Task: estimate the HSE06 result for the O self-interstitial (O_i) in A-type lanthanum(III) oxide (charge +1, spin 1/2, about Ci symmetry, nucleus: La with 7 O at 2.36 to 2.73 Å, 4.73 Å from the atom with the most spin, mean of 2 alike) (remark: this charge is never the stable one; the isotropic part lacks core polarization).
Answer: isotropic ¹³⁹La hyperfine coupling a 1.09 MHz and axial ¹³⁹La hyperfine coupling b (A∥ = a + 2b) 0.82 MHz